ωB97M-V//ωB97X-D3(BJ) gives gaseous ZrCl3(dmae) (name: trichloro(2-dimethylaminoethoxo)zirconium) a proportion of Zr 4d character in the extra electron's orbital in the optimised anion structure of 73 %, a proportion of Cl 3p character in the extra electron's orbital in the optimised anion structure of 11 %, a proportion of Zr 5s character in the extra electron's orbital in the optimised anion structure of 6 %, a share of the attached electron's orbital in the relaxed anion not accounted for by the isolated atoms' occupied shells of 9 % and a r_rms (added-electron orbital, anion at its optimized geometry) of 1.7 Å.